## MgCu2SiSe4 (I-42m)
PBEsol+D3(BJ)-ATM results
bulk modulus B: 74 GPa

## Cd2HgSTe2 (Cm)
Stillinger-Weber (force field) results
bulk modulus B: 47 GPa

## TaVN2 (Pmm2)
HSE results
bulk modulus B: 359 GPa

## Fe2Ni3Cu (P4/mmm)
r²SCAN results
bulk modulus B: 192 GPa

## Fe5MoGe2 (P-4m2)
PET-OMat-S (machine-learned potential) results
bulk modulus B: 138 GPa

## Ir2NiGa (P4/mmm)
PET-OMat-S (machine-learned potential) results
bulk modulus B: 234 GPa

## Zr2TiNb6 (Fmmm)
PET-OMat-S (machine-learned potential) results
bulk modulus B: 122 GPa

## Sc4Ga3N7 (R-3m)
GGA-PBEsol results
bulk modulus B: 216 GPa

## LaTi2InC (P4/mmm)
PET-OMat-S (machine-learned potential) results
bulk modulus B: 95 GPa

## Ta3Mo2 (R-3m)
HSE results
bulk modulus B: 236 GPa

## Y2Se2Te (Immm)
PET-OMAD-S (machine-learned potential) results
bulk modulus B: 41 GPa

## Ir2AgAuSn8 (I4/mmm)
HSE results
bulk modulus B: 89 GPa